Simulation summary

At the PET-OMat-S (machine-learned potential) level, Pd2AuIn (space group P42/mmc) (remark: without LO-TO splitting) shows a maximum zone-center phonon frequency (no LO-TO splitting) of 196 cm⁻¹.